Computed values

We ran vdW-DF-C09 on MoV3O8 in C2/m and found that its density of states within about 0.4 eV of the Fermi level is 0.596 states/eV per atom, its spin polarisation near the Fermi level is 54.73 % and its largest spin moment on one atom is 1.300 μB.
We ran DFT (PBEsol) on Pd₂Pt in Fmmm, #69 (remark: doubtful) and found that its density of states within about 0.4 eV of the Fermi level is 1.559 states/eV per atom.
When Al₆Ni₂TaTi₃ in P2/m, #10 is calculated with DFT (LDA), the density of states within about 0.4 eV of the Fermi level is 0.602 states/eV per atom.
When Ge₁₁C in P3m1, #156 is calculated with DFT (r2SCAN), the density of states within about 0.4 eV of the Fermi level is 0.068 states/eV per atom.